1. tetragonal BaCu$_5$S$_4$ in No. 119, element: Cu, temperature: 600, vacancies: 0: PET-MAD corrected by r²SCAN, by classical dynamics activation energy of Cu's diffusion in the perfect crystal, in dynamics under a potential corrected by DFT 0.23 eV
2. monoclinic KLa$_2$CuTe$_4$ in No. 10, element: Cu, temperature: 600, vacancies: 0: PET-MAD corrected by r²SCAN, by classical dynamics activation energy of Cu's diffusion in the perfect crystal, in dynamics under a potential corrected by DFT 0.41 eV
3. monoclinic K$_2$Cu$_{10}$S$_7$ in No. 5, element: Cu, temperature: 600, vacancies: 0: PET-MAD corrected by r²SCAN, by classical dynamics activation energy of Cu's diffusion in the perfect crystal, in dynamics under a potential corrected by DFT 0.27 eV
4. tetragonal Tl$_2$Cu$_9$Se$_6$ in No. 89, element: Cu, temperature: 600, vacancies: 0: PET-MAD corrected by r²SCAN, by classical dynamics (remark: the mean slope of a curved Arrhenius plot) activation energy of Cu's diffusion in the perfect crystal, in dynamics under a potential corrected by DFT 0.25 eV
5. monoclinic KCu$_3$S$_2$ in No. 12, element: Cu, temperature: 600, vacancies: 0: PET-MAD corrected by r²SCAN, by classical dynamics (remark: the mean slope of a curved Arrhenius plot) activation energy of Cu's diffusion in the perfect crystal, in dynamics under a potential corrected by DFT 0.82 eV